First-principles data

1. C7H12N6 (P-1): r2SCAN+rVV10 formation energy from the elements -0.04 eV per atom